Computed values

We ran r2SCAN on ordered HgSe₀.₂₅S₀.₇₅ (P-43m, No. 215) and found that its G is 14 GPa and its Young's modulus of elasticity is 38 GPa.
We ran PBEsol on Al₅Y₃O₁₂ garnet and found that its G is 106 GPa and its Young's modulus of elasticity is 266 GPa. In experiments on Al5Y3O12 (Ia-3d), the shear modulus is 113 GPa and the Young's modulus is 290 GPa (garnet, ceramic).
We ran r2SCAN on K₂Ni₂C₁₂O₁₂·2H₂O (P2₁/c, No. 14) and found that its G is 24 GPa and its Young's modulus of elasticity is 64 GPa.
We ran r2SCAN on Zn₃Au₂Na (P6/mmm, No. 191) and found that its G is 25 GPa and its Young's modulus of elasticity is 67 GPa.
When In₄SbTe₃ (I4/mmm, No. 139) is calculated with r2SCAN+rVV10, the G is 25 GPa and the Young's modulus of elasticity is 64 GPa.
We ran PBEsol on LaAu2 (Imma) and found that its G is 17 GPa and its Young's modulus of elasticity is 49 GPa.
When MgSrAsF (P4/nmm, No. 129) is calculated with r2SCAN, the G is 32 GPa and the Young's modulus of elasticity is 80 GPa.
We ran PBEsol on Ce₄AsS₃ (I4/mmm, No. 139) and found that its G is 53 GPa and its Young's modulus of elasticity is 133 GPa.